Computed values

[PBEsol] Mn substituting for Ru at the Σ7 (321)[-111] symmetric tilt grain boundary in CsCl-type RuAl, 3.0 solute atoms per nm²: Mn solute magnetic moment = 2.80 Bohr magnetons